First-principles data

SnSi4C5 [P3m1], neutral Si-on-C antisite (site 4 of 5), 40-atom cell, from the pure elements by PET-OMat-S (machine-learned potential) => defect formation energy 3.35 eV
orthorhombic MoTi [Cmmm], neutral Ti on the Mo site, 32-atom cell, Ti-rich by PET-OMat-S (machine-learned potential) => defect formation energy 0.03 eV
trigonal ordered W0.5Mo0.5SeTe [P3m1], neutral Te on the Se site (next to 3 Mo), 24-atom cell, from the pure elements by PBE+D3(BJ) => defect formation energy 0.63 eV
L12 FeNi3 [Pm-3m], neutral Fe vacancy, 32-atom cell, Fe-rich by DFT (LDA) => defect formation energy 1.66 eV
trigonal ordered W0.5Mo0.5Se0.5Te1.5 [P3m1], neutral Li interstitial defect, 24-atom cell, from the pure elements by rev-vdW-DF2 => defect formation energy -0.36 eV
TiIrO4 [Cmmm], neutral N interstitial, 24-atom cell, from the pure elements by DFT-PBE (remark: doubtful: it includes the strain energy of another functional's geometry) => defect formation energy 3.95 eV
orthorhombic BiLiO2 [Pmm2], neutral F interstitial defect, under +4.5% of biaxial strain in the (100) plane (on the ordered crystal's own axes), 32-atom cell, from the pure elements by PBE+D3(BJ) => defect formation energy -3.01 eV
orthorhombic SiS2, neutral Si vacancy, 36-atom cell, S-rich by rev-vdW-DF2 => defect formation energy 2.23 eV
monoclinic ordered Ga0.5Al1.5O3 [Cm], neutral O vacancy (site 5 of 6), 30-atom cell, from the pure elements by RPBE (remark: doubtful: it includes the strain energy of another functional's geometry) => defect formation energy 4.76 eV
trigonal ordered WS0.5Se1.5 [P3m1], neutral S vacancy, 24-atom cell, from the pure elements by MACE-MPA-0+D3(BJ) (machine-learned potential) => defect formation energy 3.65 eV
MgAg [P3m1], neutral Mg vacancy (site 2 of 6), 48-atom cell, Mg-rich by DFT-PBE (remark: doubtful: it includes the strain energy of another functional's geometry) => defect formation energy 0.84 eV
rhombohedral NbTiH4 [R-3m], neutral H vacancy (4-fold site), 24-atom cell, from the pure elements by DFT-PBEsol => defect formation energy 0.73 eV
D019 Co3W [P63/mmc], neutral W vacancy, 24-atom cell, W-rich by MACE-MPA-0 (machine-learned potential) => defect formation energy 3.32 eV
erniggliite (Tl2As2SnS6), neutral Tl vacancy, 33-atom cell, from the pure elements by MACE-MPA-0 (machine-learned potential) => defect formation energy 1.00 eV
trigonal ordered FeZn0.5Hg0.5Sb2 [P-3m1], neutral Zn on the Sb site (site 3 of 4), 48-atom cell, from the pure elements by DFT-PBEsol => defect formation energy 0.68 eV
orthorhombic ordered W0.5Mo0.5Ge0.5Si1.5 [Amm2], neutral W on the Mo site, 36-atom cell, from the pure elements by DFT-r2SCAN (remark: doubtful: it includes the strain energy of another functional's geometry) => defect formation energy 0.53 eV
monoclinic AlYSc2O6 [Cm], neutral Al on the Sc site (site 2 of 2), 30-atom cell, from the pure elements by DFT-PBEsol => defect formation energy 1.73 eV
Li2Y [Fd-3m], neutral Li vacancy, 24-atom cell, Y-rich by DFT-r2SCAN (remark: doubtful: it includes the strain energy of another functional's geometry) => defect formation energy 0.94 eV
rhombohedral ordered Sn0.25Si0.75 [R-3m], neutral Si vacancy (next to 1 Si and 3 Sn), 32-atom cell, Sn-rich by WC (remark: doubtful: it includes the strain energy of another functional's geometry) => defect formation energy 1.25 eV
rhombohedral Sn2AlLiO6 [R3], neutral Li vacancy, 40-atom cell, from the pure elements by DFT-PBEsol => defect formation energy 5.52 eV
α-cristobalite SiO2 [P41212], neutral Si vacancy, 24-atom cell, O-rich by DFT-PBEsol => defect formation energy 7.39 eV
monoclinic SnAl2Zn3O8 [Cm], neutral H interstitial defect, 28-atom cell, from the pure elements by r2SCAN+D3(BJ)-ATM (remark: doubtful: it includes the strain energy of another functional's geometry) => defect formation energy 1.78 eV
trigonal NiAs2O6 [P-31m], neutral interstitial Ni, 27-atom cell, from the pure elements by DFT-PBE => defect formation energy 3.22 eV
K2Hg2BiSb [P-6m2], neutral Bi-on-Sb antisite, 24-atom cell, from the pure elements by PBE+D4 (remark: doubtful: it includes the strain energy of another functional's geometry) => defect formation energy 0.27 eV
monoclinic Sn2Pb3S5 [C2/m], neutral interstitial S, 30-atom cell, from the pure elements by DFT (LDA) (remark: doubtful: it includes the strain energy of another functional's geometry) => defect formation energy 0.54 eV
orthorhombic Ru3OsB8 [Amm2], neutral Ru vacancy (site 2 of 2), 36-atom cell, from the pure elements by PET-OMat-S (machine-learned potential) => defect formation energy 3.74 eV
GaN, neutral Ga vacancy, 36-atom cell, N-rich by DFT-r2SCAN (remark: doubtful: it includes the strain energy of another functional's geometry) => defect formation energy 5.93 eV
Sb2SSeTe, neutral Se vacancy in a sheet, 35-atom cell, from the pure elements by DFT-PBE (remark: doubtful: it includes the strain energy of another functional's geometry) => defect formation energy 1.65 eV
w-BN, neutral H interstitial defect, 36-atom cell, B-rich by DFT-PBEsol => defect formation energy 5.26 eV
trigonal ordered PtS0.25Se0.75Te [P3m1], neutral Cu interstitial defect, 36-atom cell, from the pure elements by PBE+D3(BJ) => defect formation energy 1.02 eV
Se [P3121], neutral Cu interstitial, 27-atom cell, from the pure elements by SevenNet-l3i5+D3(BJ) (machine-learned potential) => defect formation energy 0.41 eV
Y2Sc3N5 [C2/m], neutral N-on-Sc antisite (site 2 of 2), 30-atom cell, from the pure elements by DFT-PBE (remark: doubtful: it includes the strain energy of another functional's geometry) => defect formation energy 8.50 eV